Computed values

According to DFT-r2SCAN, Cr on Zr's site in monoclinic ZrO2 (P21/c) (charge +2) (remark: metastable, as the same atoms form a lower defect; the ground state's spin is unsure) has a q_Bader(O) at 1.7 Å from the defect centre (mean of 2 atoms, lower-valued of 2 distinct sets there) of -0.98 e, a Bader charge of one O atom 1.7 Å from the defect center (higher value of the 2 types at that distance) of -0.91 e, a QTAIM charge of a single O atom 1.9 Å away from the defect centre of -1.15 e, a QTAIM charge of a single O atom 2.0 Å away from the defect centre of -1.21 e, a QTAIM charge of a single O atom 2.3 Å away from the defect centre of -1.29 e and a QTAIM charge of a single O atom 2.9 Å away from the defect centre of -1.28 e.
At the r2SCAN on r2SCAN+rVV10 geometries level, a surface O atom (bonded to Si, and to Si of the adsorbate; level with the adsorbate-free surface's top heavy atom) beside the adsorbed product of the step O-H* + SiH3(NiPr2) → O-SiH3* + HNiPr2 on Si0.5Ge0.5(100), with OH on each dimer's Si and H on its Ge, on alternate sides of the row (coverage 0.82 per nm²) (remark: one random arrangement of the alloy; the product may have lower forms) shows a Q_Bader of O (ground state) of -1.65 e and an atoms-in-molecules (AIM) charge on O with the core vacancy present and its charge counted of -0.95 e.
At the r2SCAN on r2SCAN+rVV10 geometries level, a surface O atom (bonded to H and 2 Al, and to Al of the adsorbate; donating 2 H bonds to O; 0.2 Å above the adsorbate-free surface's top heavy atom) beside intact adsorbed Al(NMe2)3 on hydroxyl-terminated α-Al2O3(0001) at a bridging OH coverage of 15.3 nm⁻² (surface concentration Γ = 0.73 nm⁻²) shows a Q_Bader of O (ground state) of -1.56 e and an atoms-in-molecules (AIM) charge on O with the core vacancy present and its charge counted of -0.99 e.
At the r2SCAN on r2SCAN+rVV10 geometries level, an O atom (in C8H24N4O3Ta; bonded to 2 O) of the adsorbed product of the step O-Ta(NMe2)4* + O3 → O-Ta(NMe2)3(NMeCH2-OOOH)* (earlier: Ta(NMe2)5 binds at O-H and loses NMe2 as HNMe2) on α-cristobalite SiO2(101) surface with 4.9 single silanol groups per nm² (surface concentration Γ = 0.61 nm⁻²) (remark: the product may have lower forms; less sure, as electrons probably drifted into a level that the hole pulls down) shows an atoms-in-molecules (AIM) charge on O with the core vacancy present and its charge counted of -0.01 e and a core-hole-induced increase in the adsorbate's Bader electron count (overestimates CT) of 0.10.
According to DFT-r2SCAN, Mo_In–Mg_In in cubic diindium trioxide (+2 charge state, at the In site coordinated by 6 O (2.18 Å) and the one coordinated by 6 O (2.13–2.23 Å)) has a QTAIM charge of a single O atom 1.3 Å away from the defect centre of -1.27 e, a QTAIM charge of a single O atom 1.4 Å away from the defect centre of -1.10 e, a QTAIM charge of a single O atom 2.5 Å away from the defect centre of -1.33 e, a q_Bader(O) for one atom 2.7 Å from the defect center (lower of 2 distinct values at this distance) of -1.32 e, a Bader charge of one O atom 2.7 Å from the defect center (higher value of the 2 types at that distance) of -1.14 e and a QTAIM charge of a single O atom 2.8 Å away from the defect centre of -1.25 e.
At the DFT-r2SCAN level, Zr_Hf–Ti_Hf in monoclinic hafnium(IV) oxide (defect charge of 0) shows a q_Bader(O) at 2.9 Å from the defect centre (mean of 2 atoms, lower-valued of 2 distinct sets there) of -1.34 e, a Bader charge of one O atom 2.9 Å from the defect center (higher value of the 2 types at that distance) of -1.25 e, a QTAIM charge of a single O atom 3.2 Å away from the defect centre of -1.35 e, a QTAIM charge of a single O atom 3.7 Å away from the defect centre of -1.35 e, a QTAIM charge of a single O atom 3.8 Å away from the defect centre of -1.32 e and a QTAIM charge of a single Hf atom 3.9 Å away from the defect centre of 2.65 e.
At the DFT-r2SCAN level, an O atom (bonded to 1 Si at 1.69 Å and 3 Hf at 2.22 to 2.46 Å; bonded to the added Si; 4.3 Å into the monoclinic HfO2(010) from the electrode's outer plane) at Si on Hf's site (3.6 Å into the monoclinic HfO2(010) from the electrode's outer plane) in a stack of MIM structure with a monoclinic HfO2(010) dielectric, TiN(001) electrodes and 3.7 × 10¹⁴ cm⁻² of excess O (remark: one small model of the interface; includes a wider rearrangement of the stack) shows a topological (Bader) charge of O in the ground state of -1.55 e and a change in the atom's electron count on creating its core hole, for bands within about 1 eV of the Fermi level of 0.00.
According to DFT-r2SCAN, O_i–Si_La in A-lanthanum sesquioxide (charge state -1, at the O site coordinated by 4 La at 2.37–2.45 Å) has a QTAIM charge of a single O atom 1.6 Å away from the defect centre of -1.56 e, an average Bader charge of 2 O atoms 1.7 Å from the defect center of -1.56 e, a QTAIM charge of a single O atom 2.4 Å away from the defect centre of -1.35 e, a QTAIM charge of a single O atom 2.6 Å away from the defect centre of -1.53 e, an average Bader charge of 2 La atoms 3.0 Å from the defect center of 2.08 e and a QTAIM charge of a single La atom 3.1 Å away from the defect centre of 2.08 e.
At the DFT-r2SCAN level, Y_Hf–Sr_Hf in ordered Hf0.5Zr0.5O2 (No. 7) (ferroelectric orthorhombic phase with alternating (001) planes of Hf and Zr, q = -1) shows an average Bader charge of 2 O atoms 4.2 Å from the defect center of -1.33 e.
At the r2SCAN on r2SCAN+rVV10 geometries level, a surface O atom (bonded to 2 H and 3 Mg; donating an H bond to Br, donating 2 H bonds to O; 0.2 Å above the adsorbate-free surface's top heavy atom) beside reacted HBr (split into Br (with no bond to the surface) and H (on O)) on hydroxylated (111) surface of MgO with a bridging OH coverage of 13.1 nm⁻² (surface concentration Γ = 1.09 nm⁻²) (remark: other products may be lower) shows a Q_Bader of O (ground state) of -1.45 e and an atoms-in-molecules (AIM) charge on O with the core vacancy present and its charge counted of -0.92 e.
At the DFT-r2SCAN level, O_i–Hf_Ga in beta-gallium sesquioxide (No. 12) (charge state -1, at the Ga site coordinated by 6 O at 1.94–2.07 Å) shows a QTAIM charge of a single O atom 1.0 Å away from the defect centre of -1.27 e, an average Bader charge of 2 O atoms 1.9 Å from the defect center of -1.29 e, an average Bader charge of 2 Ga atoms 2.3 Å from the defect center of 1.95 e, a QTAIM charge of a single O atom 2.4 Å away from the defect centre of -1.33 e, a QTAIM charge of a single O atom 2.6 Å away from the defect centre of -1.31 e and a QTAIM charge of a single O atom 2.8 Å away from the defect centre of -1.31 e.
According to DFT-r2SCAN, P on Ge's site next to Y on Ge's site in α-quartz GeO2 (P3121) (charge 0) has a QTAIM charge of a single O atom 0.8 Å away from the defect centre of -1.51 e, a QTAIM charge of a single O atom 2.1 Å away from the defect centre of -1.45 e, a q_Bader(O) for one atom 2.7 Å from the defect center (lower of 2 distinct values at this distance) of -1.44 e, a Bader charge of one O atom 2.7 Å from the defect center (higher value of the 2 types at that distance) of -1.31 e, a QTAIM charge of a single O atom 2.8 Å away from the defect centre of -1.26 e and a QTAIM charge of a single O atom 2.9 Å away from the defect centre of -1.29 e.